PBE+U predicts that InCu₇O₄ (space group P2/m) (+3% biaxial strain parallel to (100), zero out-of-plane strain) has an electron band mass of 0.44 m_0.